Q: What does r²SCAN+D3(BJ) give for Sc substituting for Zr in Hf2ZrS4Se2 in P1 (1 in 4)?
A: The ΔE_sub is 0.36 eV.

Task: estimate the revTPSS result for arsenic replacing oxygen (As_O) (site 1 of 4) in NiMgP2O7 in C2 (1 of 21 replaced) (remark: doubtful: it includes the strain energy of another functional's geometry).
Answer: ΔE_sub 6.68 eV

Q: What does r²SCAN+rVV10 give for silicon replacing germanium (Si_Ge) (site 4 of 4) in Fe2Y3Ge7 in P2/m (1 of 14 replaced)?
A: The ΔE_sub is -0.15 eV.

Q: What does HSE give for Se substituting for As (site 2 of 4) in In3B2As4Sb in P1 (1 in 16) (remark: doubtful: it includes the strain energy of another functional's geometry)?
A: The ΔE_sub is 0.17 eV.

Task: estimate the SCAN+rVV10 result for chlorine replacing sulfur (Cl_S) in Mo3NbSSe7 in P3m1 (1 of 4 replaced) (remark: doubtful: it includes the strain energy of another functional's geometry).
Answer: ΔE_sub 0.72 eV

Task: estimate the MACE-MPA-0 (machine-learned potential) result for arsenic replacing selenium (As_Se) (next to 6 Pb) in SnPb3S2Se2 in Pmm2 (1 of 8 replaced).
Answer: ΔE_sub 1.41 eV

Q: What does GGA-PBEsol give for phosphorus replacing cadmium (P_Cd) in rhombohedral cadmium metastannate (1 of 8 replaced)?
A: The ΔE_sub is 1.33 eV.

Q: What does r²SCAN+SOC give for tin replacing germanium (Sn_Ge) (6-fold site) in BaGe7P12 in R-3 (1 of 14 replaced)?
A: The ΔE_sub is -0.34 eV.

Q: What does MS-B86bl give for lead replacing bismuth (Pb_Bi) (site 1 of 2) in bismuth disulfide in C2/m (1 of 12 replaced) (remark: doubtful: it includes the strain energy of another functional's geometry)?
A: The ΔE_sub is 0.39 eV.

Q: What does r²SCAN give for arsenic replacing germanium (As_Ge) in GaY8Ge3Te4 in R-3m (1 of 6 replaced)?
A: The ΔE_sub is -1.86 eV.

Task: estimate the MACE-MPA-0 (machine-learned potential) result for sulfur replacing nitrogen (S_N) (site 2 of 2) in Sc3MgN in P1 (1 of 6 replaced).
Answer: ΔE_sub 0.69 eV

Task: estimate the GGA-PBEsol result for cadmium replacing magnesium (Cd_Mg) (next to 6 Mg, 4 Sr and 2 Zn) in ZnMg4Sr in Pmma (1 of 16 replaced).
Answer: ΔE_sub -0.27 eV

Q: What does MACE-MPA-0 (machine-learned potential) give for silver replacing nickel (Ag_Ni) in β-nickel monoaluminide (1 of 16 replaced)?
A: The ΔE_sub is 1.79 eV.

Q: What does r²SCAN+SOC give for indium replacing magnesium (In_Mg) in YLaMg4 in F-43m (1 of 32 replaced) (remark: doubtful: it includes the strain energy of another functional's geometry)?
A: The ΔE_sub is -1.00 eV.

Q: What does SevenNet-0 (machine-learned potential) give for gadolinium replacing uranium (Gd_U) in uranium trisilicide in Pm-3m (1 of 8 replaced)?
A: The ΔE_sub is 0.59 eV.

Q: What does LDA give for silicon replacing phosphorus (Si_P) (site 2 of 2) in Al6GaP4As3 in Imm2 (1 of 8 replaced) (remark: doubtful: it includes the strain energy of another functional's geometry)?
A: The ΔE_sub is 2.53 eV.